First-principles data

At the HSE06+rVV10 on r2SCAN+rVV10 geometries level, single Cr atom on freestanding 1T-HfS2 monolayer with two S vacancies at nearest sites on opposite faces (remark: the same calculation in r2SCAN+rVV10 missed its lab check) shows a −ΔE_ads at the most stable site, relative to the free atom of 2.61 eV, a saddle-point energy for passing through, measured from the free-atom limit of -0.88 eV, an energy at the most stable site relative to an adatom on the pristine sheet of -0.43 eV and a relative energy of the pass-through transition state (zero: adatom on pristine sheet) of 1.30 eV. According to r²SCAN, the O-P pair (interstitial O and P on Cu's site) in Cu in Fm-3m (108-site supercell, 3.98 Å apart, sharing 1 host neighbour, O beside 6 Cu) (remark: not checked against measurements; may not be converged with the k-mesh) has an E_bind (> 0 attractive, < 0 repulsive) of -0.008 eV.